* K2Hg(SO3)2 [R-3m, no. 166]: r²SCAN theoretical density 2.82 g/cm3, cohesive energy per atom 3.74 eV/atom
* rubidium mercury tin fluoride (Rb2Hg3Sn2F12) [C2/m, no. 12]: r²SCAN+rVV10 theoretical density 6.34 g/cm3, cohesive energy per atom 3.59 eV/atom
* chromium zinc carbide (Cr3Zn2C) [P4132, no. 213], spin-restricted: r²SCAN theoretical density 7.58 g/cm3, cohesive energy per atom 3.36 eV/atom, electronic density of states at the Fermi level N(EF) 0.525 per eV per atom
* KCuHfS3 [Cmcm]: r²SCAN theoretical density 4.89 g/cm3, energy above the convex hull of competing phases -74 meV atom⁻¹, cohesive energy per atom 4.81 eV/atom
* NaLu2CuO4 [P-3m1]: r²SCAN theoretical density 7.57 g/cm3, energy above the convex hull of competing phases 25 meV atom⁻¹, cohesive energy per atom 5.94 eV/atom
* cadmium iridium telluride (CdIr2Te4) [Fd-3m, no. 227]: r²SCAN+rVV10 theoretical density 9.02 g/cm3, energy above the convex hull of competing phases 42 meV atom⁻¹, cohesive energy per atom 4.12 eV/atom
* SrZnPF [P4/nmm, no. 129]: r²SCAN+rVV10 theoretical density 4.71 g/cm3, energy above the convex hull of competing phases -14 meV atom⁻¹, cohesive energy per atom 4.16 eV/atom
* copper titanium telluride (Cu2TiTe3) [C2/m, no. 12]: r²SCAN+rVV10 theoretical density 6.67 g/cm3, energy above the convex hull of competing phases -31 meV atom⁻¹, cohesive energy per atom 3.93 eV/atom, electronic density of states at the Fermi level N(EF) 0.05 per eV per atom
* Ca4Bi2O [I4/mmm]: r²SCAN+rVV10 theoretical density 5.40 g/cm3, energy above the convex hull of competing phases -65 meV atom⁻¹, cohesive energy per atom 4.16 eV/atom
* sodium titanium osmium oxide (Na4Ti3OsO12) [Pc, no. 7], spin-restricted: r²SCAN theoretical density 4.68 g/cm3, cohesive energy per atom 5.37 eV/atom
* Yb-Ni-Zn compound YbNiZn [P-62m, no. 189]: GGA-PBE theoretical density 9.24 g/cm3, energy above the convex hull of competing phases 17 meV atom⁻¹, cohesive energy per atom 2.87 eV/atom, electronic density of states at the Fermi level N(EF) 0.66 per eV per atom
* molybdenum ruthenium silicide (MoRuSi) [Pnma, no. 62]: r²SCAN theoretical density 8.94 g/cm3, cohesive energy per atom 5.93 eV/atom, electronic density of states at the Fermi level N(EF) 0.50 per eV per atom
* RbTeO2F [P21/m, no. 11]: r²SCAN theoretical density 4.04 g/cm3, energy above the convex hull of competing phases 96 meV atom⁻¹, cohesive energy per atom 3.64 eV/atom
* barium platinum chloride (BaPtCl6) [R-3, no. 148]: r²SCAN theoretical density 4.06 g/cm3, energy above the convex hull of competing phases 74 meV atom⁻¹, cohesive energy per atom 3.41 eV/atom
* LaPdBi2 [P4/nmm]: r²SCAN+rVV10 theoretical density 10.17 g/cm3, energy above the convex hull of competing phases 4 meV atom⁻¹, cohesive energy per atom 4.26 eV/atom, electronic density of states at the Fermi level N(EF) 0.67 per eV per atom
* rubidium silver telluride (RbAgTe) [P63/mmc, no. 194]: r²SCAN+rVV10 theoretical density 5.32 g/cm3, energy above the convex hull of competing phases -41 meV atom⁻¹, cohesive energy per atom 2.91 eV/atom
* lithium vanadium molybdenum oxide (LiVMoO6) [R3, no. 146]: r²SCAN theoretical density 4.20 g/cm3, energy above the convex hull of competing phases 41 meV atom⁻¹, cohesive energy per atom 5.50 eV/atom
* TlPb2Te2Br [I4/mmm, no. 139]: r²SCAN theoretical density 7.35 g/cm3, energy above the convex hull of competing phases 18 meV atom⁻¹, cohesive energy per atom 2.91 eV/atom
* Ti-V-Al compound TiVAl [I4mm, no. 107], spin-restricted: r²SCAN theoretical density 4.57 g/cm3, cohesive energy per atom 4.50 eV/atom, electronic density of states at the Fermi level N(EF) 1.51 per eV per atom
* potassium radium fluoride (KRa3F6) [R-3m, no. 166]: rev-vdW-DF2 theoretical density 5.40 g/cm3, energy above the convex hull of competing phases 40 meV atom⁻¹, electronic density of states at the Fermi level N(EF) 0.09 per eV per atom
* cesium bismuth molybdenum oxide (CsBiMo2O8) [Pccm, no. 49]: r²SCAN theoretical density 5.44 g/cm3, energy above the convex hull of competing phases -17 meV atom⁻¹, cohesive energy per atom 5.14 eV/atom
* potassium iridium selenide (KIrSe2) [R-3m, no. 166]: r²SCAN theoretical density 7.06 g/cm3, cohesive energy per atom 4.03 eV/atom
* gold gallium tin antimonide (Au4GaSn3Sb) [R3m, no. 160]: r²SCAN+rVV10 theoretical density 11.07 g/cm3, cohesive energy per atom 3.58 eV/atom, electronic density of states at the Fermi level N(EF) 0.379 per eV per atom
* YbSn3 [Pm-3m]: r²SCAN theoretical density 8.56 g/cm3, energy above the convex hull of competing phases -13 meV atom⁻¹, cohesive energy per atom 3.37 eV/atom
* RbSO2F [P21/m, no. 11]: r²SCAN+rVV10 theoretical density 3.05 g/cm3, energy above the convex hull of competing phases 58 meV atom⁻¹, cohesive energy per atom 4.05 eV/atom
* XeCl2 [Ibam, no. 72]: r²SCAN theoretical density 2.62 g/cm3, energy above the convex hull of competing phases 12 meV atom⁻¹, cohesive energy per atom 0.94 eV/atom
* LiI·H2O [Pmma, no. 51]: r²SCAN+rVV10 theoretical density 3.33 g/cm3, energy above the convex hull of competing phases -5 meV atom⁻¹, cohesive energy per atom 3.35 eV/atom [experiment: LiI(H2O) (phase not stated): density = 3.13 g/cm³]
* ScVGeH [I4/mmm, no. 139]: r²SCAN theoretical density 5.42 g/cm3, cohesive energy per atom 4.37 eV/atom, electronic density of states at the Fermi level N(EF) 0.32 per eV per atom
* cesium calcium hydride (Cs2CaH4) [I4/mmm, no. 139]: r²SCAN theoretical density 3.13 g/cm3, energy above the convex hull of competing phases -5 meV atom⁻¹
* Zr-Cu-Sn compound ZrCuSn [P63mc, no. 186]: r²SCAN theoretical density 8.06 g/cm3, cohesive energy per atom 4.69 eV/atom, electronic density of states at the Fermi level N(EF) 0.394 per eV per atom
* lutetium iridium telluride (Lu2Ir2Te) [R-3m, no. 166]: r²SCAN theoretical density 12.11 g/cm3, energy above the convex hull of competing phases 59 meV atom⁻¹, cohesive energy per atom 6.12 eV/atom, electronic density of states at the Fermi level N(EF) 0.30 per eV per atom
* barium zinc vanadium oxide (BaZn2V2O8) [P-3, no. 147]: r²SCAN theoretical density 3.80 g/cm3, energy above the convex hull of competing phases 1 meV atom⁻¹, cohesive energy per atom 5.34 eV/atom